Computed values

[vdW-DF-cx] tetragonal LaYAl2O6 (P4/mmm), shear strain of +2.25% between the [110] and [001] directions: calculated band gap = 3.0 eV